Simulation summary

Within r2SCAN+rVV10 shifted to the HSE06 gap, C13H11CdNO7 (P-1) is found to have a long-wavelength limit of the optical refractive index n∞ of 1.83, an electronic part of the relative permittivity (εel) of 3.36, a refractive index n (λ = 589 nm) of 1.90, a Δn (long-wavelength limit) of 0.408, a 589 nm birefringence of 0.497 and an Abbe coefficient of 16.

Al2P2Se6 (R3) was studied in r2SCAN+rVV10, where its Al 3p PDOS per atom integrated over occupied states equals 1.8, its P 3p PDOS per atom integrated over occupied states equals 2.9, its Se 4p PDOS per atom integrated over occupied states equals 4.4 and its DOS-weighted average of E − E_VBM over occupied Se 4p states equals -3.56 eV.